First-principles data

HfMn2P2 (I4/mmm, tetragonal); r²SCAN; volume 13 Å3/atom
WMoO6 (R3m, rhombohedral); r²SCAN0; calculated electronic band gap 4.3 eV